* argutite (germanium dioxide), Na$_{\mathrm{Ge}}$: r²SCAN distance from the Na atom to its nearest neighbour, O (charge -2) 2.03 Å, displacement of the Na atom from the lattice site (charge -2) 0.02 Å, distance from the Na atom to its nearest neighbour, O (charge -3) 2.03 Å, displacement of the Na atom from the lattice site (charge -3) 0.00 Å